{"compound": "Si dangling bond (backed by two O and one Si) with added SH near the interface of SiO2 on Si(110)", "system": "1.4 Å into the amorphous SiO2 from interface 1", "method": "HSE06", "remark": "one site in one model; the site was built around H, so may be tight; a lower structure may be missing; not checked against measurements", "free-radical SH binding energy (positive for binding), total charge 0 unchanged [eV]": 2.97, "binding energy (positive if bound) relative to a free SH radical (Fermi level at the VBM of Si) [eV]": 2.36, "binding energy (positive if bound) relative to a free SH radical (Fermi level at mid-gap of Si) [eV]": 2.92, "binding energy (positive if bound) relative to a free SH radical (Fermi level at the CBM of Si) [eV]": 2.97}
{"compound": "gas-phase reaction MnCp(CO)2(PH3) → MnCp(CO)2 + PH3", "method": "a collision-limit estimate on r2SCAN-D4//PBE0-D3(BJ)", "remark": "not checked against measurements; a ground state's spin is unsure", "upper bound on log10(k∞/s⁻¹) at 200 °C": 0.3, "upper bound on log10(k∞/s⁻¹) at 300 °C": 3.6, "upper bound on log10(k∞/s⁻¹) at 400 °C": 5.8}
{"compound": "AlN (aluminum nitride)", "space_group": "P63mc, No. 186", "system": "ordered Sc-for-Al substitution (1 per 8 Al sites), wurtzite structure, neutral Al7ScN8 cell of symmetry P3m1, in tension along [0001], other stresses relaxed", "method": "r²SCAN", "energy relative to the unstrained structure at 15% tensile strain [meV per atom]": 204.9, "energy relative to the unstrained structure at 15.6% tensile strain [meV per atom]": 220.1, "energy relative to the unstrained structure at 16% tensile strain [meV per atom]": 227.4}
{"compound": "CH2NCCH(ads) on Ru(10-11)", "method": "rev-vdW-DF2", "remark": "this method missed its lab check", "adsorption energy ΔE_ads (exothermic negative) [eV]": -4.61, "ΔEf (vs. CH4(g), NH3(g), H2(g)) [eV]": 2.64}
{"compound": "theta-alumina", "system": "H interstitial, charge 0, spin 1/2, about Cs symmetry, nucleus: O with 3 Al at 1.76 to 1.83 Å, 2.46 Å from the atom with the most spin", "method": "HSE06", "remark": "this charge is never the stable one", "Np↑ − Np↓ in the atom's PAW sphere [electrons]": 0.031}
{"compound": "antipolar orthorhombic (Pbca) Hf0.5Zr0.5O2 with La on 6.25% of the cation sites and compensating vacancies on 1.56% of the O sites", "system": "clamped to the polar phase's (001) plane at -3% biaxial strain, in its own lowest orientation, one quasi-random Hf15Zr15La2O63 cell", "method": "r²SCAN", "remark": "not checked against measurements", "energy relative to the polar o-phase (Pca2_1) film [meV per formula unit]": -70.5}
{"compound": "InP(110) (clean surface)", "system": "reaction Be (adatom) + In (top layer) → Be (top layer) + In (adatom) (incorporation of an adatom), 1.47 nm² cell", "method": "r2SCAN+rVV10", "remark": "charges from the smooth valence density", "Bader charge of the Be atom (as an adatom) [e]": 1.04, "Bader charge of the Be atom (in the top layer) [e]": 1.57}
{"compound": "α-quartz silica", "system": "O self-interstitial paired with a C-on-Si substitution, charge +1, spin 1/2, about C1 symmetry, nucleus: Si with 4 O at 1.60 to 1.61 Å, 3.51 Å from the atom with the most spin", "method": "PBEsol on HSE06 geometries", "remark": "the isotropic part lacks core polarization", "²⁹Si isotropic hyperfine coupling constant [MHz]": 0.39, "anisotropic ²⁹Si hyperfine constant b (A∥ = a + 2b) [MHz]": -0.31}
{"compound": "S at the Ir(111)/3C-SiC(111) coincidence interface with Si-terminated SiC", "system": "substituting for Ir 3.4 Å from the interface plane, one solute atom per 0.77 nm², matched at 4:3 surface cells, rotated by 30°, SiC strained by 1.9% and 1.9%", "method": "r²SCAN", "remark": "not checked against measurements; an idealized interface, with no sites tried inside the SiC", "E_seg vs. substitutional solute in bulk Ir (E_seg < 0: segregation favored) [eV]": -0.13}
{"compound": "the reaction RhCl(CO)2* → RhCl(CO)* + CO* on Rh(111) precovered with 9.9 Si per nm²", "system": "1.01 nm² cell", "method": "rev-vdW-DF2", "remark": "this method missed its lab check on clean surfaces' barriers", "saddle-point energy with respect to the gaseous reactant [eV]": -2.69, "transition-state energy relative to that on the clean surface, both referenced to the gas phase [eV]": 0.59}
{"compound": "Al(N(CH3)2)2Cl adsorbed on Al-terminated θ-CuAl2(001)", "method": "detailed balance with unit sticking on rev-vdW-DF2", "remark": "this method missed its lab check on binding energies", "log10 k_des(200 °C) in s⁻¹": -8.9, "log10 k_des(300 °C) in s⁻¹": -3.9, "log10 k_des(400 °C) in s⁻¹": -0.4}
{"compound": "interstitial H in amorphous In-Ga-Zn oxide (In:Ga:Zn = 1:1:2)", "system": "Fermi level at the conduction band minimum, against ½H2", "method": "HISS", "remark": "a learned potential made the glass; not checked against measurements; some of its traps are shallow in r2SCAN, and may ionise in a larger cell", "site-to-site variation (standard deviation) of ΔHf for the defect with charge -1 [eV]": 0.42}